First-principles data

HSE06 predicts that N on C's site near the interface of SiO2 on the polar faces of 4H-SiC (1.5 Å into the 4H-SiC from interface 1, the Si face, (0001), of 4H-SiC against SiO2, at a site bonded to 4 Si) (remark: one site in one model) has a net spin moment, q = +1 of 0.00 μB, a N–Si bond length, the shortest bond of the N atom, in charge state +1 of 1.883 Å and an intrinsic atomic orbital (IAO) partial charge of N in charge state +1 of -0.93 e. HSE06 gives an O vacancy with 2 neighboring O replaced by 2 N, near the a-HfO2/a-SiO2 interface (at a depth of 0.3 Å in amorphous HfO2 from interface 1) (remark: one site in one model) a net spin moment, q = -1 of 1 μB and a maximum Hirshfeld spin moment on a single atom (Si), charge state -1 of 0.46 μB.